Simulation summary

compound  system  functional  remark  optical (vertical) defect level for charge -2 → -3, referenced to the valence band edge of Si0.25Ge0.75 [eV]  E(q = -3, geometry of q = -2) − E(q = -3, relaxed geometry) [eV]  optical (vertical) defect level for charge -3 → -2, referenced to the valence band edge of Si0.25Ge0.75 [eV]  E(q = -2, geometry of q = -3) − E(q = -2, relaxed geometry) [eV]  1D configuration coordinate offset ΔQ, charge states -2/-3 [amu^½ Å]
a Ge vacancy near the interface of SiO2 on relaxed Si0.25Ge0.75(001)  6.1 Å into the Si0.25Ge0.75 from interface 2, at a site bonded to 3 Ge + 1 Si  HSE  one site in one model; a nearby site is lower; a lower state of another sort isn't counted; this method missed its lab check  0.97  0.16  0.72  0.08  2.8